{"formula": "Mg3ZnO4", "sg": "Imm2, orthorhombic", "xc": "vdW-DF-C09", "remark": "doubtful: it includes the strain energy of another functional's geometry", "formation energy from the elements [eV per atom]": -2.6}